Q: What does r²SCAN+U give for CrTiO3 in P1?
A: The upper limit of the phonon spectrum is 707 cm^-1, the highest long-wavelength LO phonon frequency ωLO is 707 cm^-1, the average phonon wavenumber is 396 cm^-1, the first-moment Debye temperature is 759 K, the widest gap in the phonon density of states is 13 cm^-1 and the energy of zero-point lattice vibrations is 73.6 meV/atom.

Q: What does r²SCAN give for La3Ge6N11 in P4bm?
A: The upper limit of the phonon spectrum is 1008 cm^-1, the highest long-wavelength LO phonon frequency ωLO is 1008 cm^-1, the average phonon wavenumber is 396 cm^-1, the first-moment Debye temperature is 759 K, the widest gap in the phonon density of states is 103 cm^-1 and the energy of zero-point lattice vibrations is 73.6 meV/atom.